DFT results

Q: What does DFT-r2SCAN give for CaNi2Zn9 in I41/amd?
A: The Drude plasma frequency is 3.72 eV, the v_F,rms is 3.54 ×10⁵ m/s, the bulk resistivity × electron mean free path is 14.1 ×10⁻¹⁶ Ω m², the ω_p,min is 3.54 eV, the largest principal value of ω_p is 3.81 eV and the product of resistivity and electron mean free path along the most favourable axis is 13.3 ×10⁻¹⁶ Ω m².